DFT results

Task: estimate the HSE06 result for LaCoO₃ [C2/c, #15].
Answer: computed band gap 2.39 eV
Experiment gives LaCoO3 (perovskite, R-3c) a band gap of 0.5 eV (low-spin state, t2g to eg gap).